First-principles data

SrZnOTe in P63mc; PBEsol; total (electronic + ionic) dielectric constant 11.8